Calculated properties

Calculations on Si-doped polar orthorhombic HfO2 (Pca2₁) with Si on 6.25% of cation sites ((111) film, ε_xx = ε_yy = -2%, single SQS cell (Hf30Si2O64)) with r2SCAN+rVV10 yield an average Z*_Born(Si) of 4.35 e, an average Z*_Born(Hf) of 5.18 e and an average Z*_Born(O) of -2.56 e. With r2SCAN meta-GGA, we obtain for InAs (F-43m) with Al on 6.25% of the In sites (1.1×10²¹ cm⁻³) (periodic array of neutral dopants, at the undoped r2SCAN+rVV10 lattice, site symmetry -43m) (remark: not checked against measurements) a mean radius R_1 of the first coordination shell of Al of 2.486 Å, an Al displacement from the substitutional site of 0.00 Å and a ⟨d_NN⟩ of the replaced atom in the pure host of 2.634 Å. Calculations on phosphorus-substituted Al0.67Sc0.33N in the wurtzite structure at an anion-site concentration of 8.33% (fully relaxed, single Al32Sc16P4N44 SQS) with GGA-PBEsol (remark: the same calculation in r2SCAN+rVV10 missed its lab check) yield an ion-clamped dielectric constant perpendicular to c of 5.97 and a high-frequency relative permittivity ε_∞ along c of 6.54. Calculations on NH2 adsorbed on diamond(100)-(2×1), with one H on each dimer atom (coverage 0.99 per nm², intact) with r2SCAN+rVV10 yield a shortest adsorbate-surface N(ads)···H(surf) contact (non-bonded) of 2.13 Å and a largest change in d(N–H) from the free to the adsorbed molecule of 0.001 Å.